Simulation summary

Crystal; System; Functional; Remark; (+3/+1) charge transition level above the VBM of amorphous HfO₂ [eV]
missing O atom with N added, near the boundary of amorphous HfO₂ on amorphous SiO₂; distance from interface 1 into the amorphous HfO₂: 2.7 Å; HISS; "one site in one model; includes a wider rearrangement of the stack; the same calculation in HSE06 missed its lab check"; 2.08